CsBr3F in P4/mmm was studied in optB86b-vdW, where its magnetic moment equals 0.0 μB per atom.
CeCr2B6 in Immm was studied in DFT (r2SCAN), where its formation energy from the elements equals -0.6 eV atom⁻¹.
Within DFT (r2SCAN), K2Li2(SeO3)(SeO4) in Pc is found to have a magnetic moment of 0.0 μB per atom.
Within G0W0 from r²SCAN (with r²SCAN's spin-orbit coupling added), NaCaSbF6 in P3 is found to have a theoretical direct bandgap Eg,dir (G0W0 with SOC) of 8.04 eV and a theoretical difference between the direct and fundamental band gaps (G0W0+SOC) of 0.44 eV.
Within DFT (r2SCAN), YPt2B in P6222 is found to have a solar absorptance αs (flat surface) of 47 %, a −Re(ε)/Im(ε) at a wavelength of 633 nm of 0.00, a reflectance R at λ = 633 nm of 51 %, a visible light transmittance of a film 10 nm thick of 26 % and a reflectance contrast between polarisations at 633 nm of 1 points.
Within r²SCAN+rVV10, CsPdBr3 in Fmmm is found to have a volume of 40 A^3/atom.
Within hybrid DFT (HSE06), ZnBeSe2 in Cm is found to have a theoretical minimum vertical gap between the valence and conduction bands of 3.41 eV, a ρ of 4.82 g/cm³ and an energy above the convex hull of competing phases of 24 meV per atom.
Within DFT-PBEsol, HfZnAl in Imma is found to have an ω_log of 16.1 meV and a twice the first moment of the Eliashberg function α²F(ω) of 119 meV².
cubic Cs3Sb in Fm-3m (temperature: 300) was studied in self-consistent phonons (a learned potential corrected by r²SCAN+rVV10, on DFT's structure as the potential relaxed it when warm), where its lowest static phonon frequency in the supercell at 300 K (SCPH, r2SCAN-corrected potential) equals -3 cm-1, its static frequency of the softest cell-doubling mode at 300 K (SCPH, r2SCAN-corrected potential) equals -3 cm-1, its static-limit frequency of the softest q = 0 optical phonon at 300 K from SCPH with a machine-learned force field corrected to r²SCAN equals 46 cm-1, its lowest optical phonon frequency at q = 0 in the static limit, if the mode is polar, at 300 K from SCPH with a machine-learned potential corrected to r2SCAN equals 46 cm-1, its anharmonicity measure σ^A at 300 K (SCPH, structure relaxed with an r2SCAN+rVV10-corrected MLIP) equals 0.54 and its equilibrium volume at 300 K (SCPH, r2SCAN-corrected MLIP) equals 48.57 A^3/atom.
Within the Bethe-Salpeter equation (on r²SCAN's bands), RbYO2 in R-3m (gap: G0W0) is found to have a lowest singlet exciton binding energy from the Bethe–Salpeter equation of 0.617 eV, an energy of the first bright exciton relative to the lowest singlet exciton of 0.000 meV, an offset above S1 of the lowest singlet exciton that is not optically dark of 0.000 meV, a total oscillator strength of the lowest bright exciton of 1.09 per nm³, an oscillator strength f of the lowest-energy bright exciton, maximized over light polarization of 1.6 per nm³ and an E(S1) − E(T1) of 95.5 meV.
Within G0W0 from r²SCAN, As8O11 in P1 is found to have a theoretical G0W0 band gap to which the spectrum is shifted of 4.33 eV and a theoretical G₀W₀ quasiparticle band gap of 4.33 eV.
Within DFT (r2SCAN), NaLaO2 in P4/nmm is found to have a volume of 20 A^3/atom.
Within r²SCAN+rVV10, NaY3Bi2Te2 in R-3m is found to have a ρ of 6.41 g/cm³, an energy above the convex hull of competing phases of 6 meV per atom, an atomization energy per atom of 4.39 eV atom⁻¹ and a total density of states (TDOS) at EF of 0.04 per eV per atom.
CsBr2Cl in P2/m was studied in hybrid DFT (HSE06), where its theoretical minimum vertical gap between the valence and conduction bands equals 3.16 eV.
Al2SnO(BO3)2 in R-3 was studied in r²SCAN+rVV10, where its frequency of the softest optical mode at the Brillouin-zone center equals -54 cm-1 and its highest Γ-point phonon frequency including LO–TO splitting equals 1385 cm-1.
Within DFT (r2SCAN), Rb2OTe in Cmc21 is found to have a volume of 32 A^3/atom.